Crystal	Symmetry	System	Theory	Remark	Result
Tl2PtCl4Br2	I4/mmm	-	HLE16	-	hole effective mass m_h* harmonically averaged over directions 1.884 m0
Mg2YNi	Cmcm	-	TM	-	electronic DOS in a window of about ±0.2 eV centered on the Fermi energy 0.618 states/eV per atom
RbCaSb	-	(100)-oriented film, slab thickness of about 11 Å	HSE06	-	EA 2.0 eV
CaSn2O3	Pnma	N incorporated on the O sublattice (site 2 of 2), dopant: N, 4.17%	GW (G₀W₀@r²SCAN)	doubtful	theoretical widest DOS gap near the Fermi level E_F 1.211 eV
CdI2	-	sheet	HISS	-	EA 3.5 eV
Hf2TaAu	P4/mmm	Mn incorporated on the Ta sublattice, 1 of 8 replaced	r2SCAN	doubtful: a missing or small moment may come from starting with too little spin, or none	mean dopant-site bond length (CN = 8) 2.802 angstrom; ΔV/V (per-atom volumes) -1.399 %
Ca6AuAg	I4/mmm	neutral H in an interstitial position, 32-atom cell, μ_i = μ_i(pure element)	r²SCAN+SOC	doubtful: it includes the strain energy of another functional's geometry	energy of formation -0.8 eV
Mg2VRh5B2	P4/mbm	neutral Rh-on-vanadium antisite defect, 40-atom host supercell	r2SCAN	-	mean outward displacement of first-shell atoms from the defect site 0.028 angstrom; maximum atomic displacement in the host lattice 0.050 angstrom
Sc2ZrAl5	I4/mmm	neutral Zr-on-Sc antisite defect, 32-atom cell, μ_i = μ_i(pure element)	r2SCAN	-	energy of formation -0.1 eV
CoMoP2	P63/mmc	(10-10) surface, 14.2 Å film	N12	-	workfunction 4.7 eV
NbV4Fe5	P4/mmm	-	PBEsol	-	volume 12 Å³ per atom
Hf4ZrSe6Te4	P3m1	As incorporated on the Te sublattice (site 2 of 4), 1 of 12 replaced	r²SCAN+D3(BJ)	-	electronic DOS in a window of about ±0.4 eV centered on the Fermi energy 0.178 states/eV per atom